First-principles data

When interstitial H near the monoclinic HfO₂(001)/amorphous SiO₂ interface (within monoclinic HfO₂ at a distance of 2.3 Å from interface 2, attached to 1 O and 2 Hf in charge states +1 and -1, respectively) is calculated with TASK (remark: one site in one model; a metastable level in HSE06; its depth differs with its charge; the same calculation in HSE06 missed its lab check), the 0/-1 transition energy with respect to the valence-band top of monoclinic HfO₂ is 1.55 eV.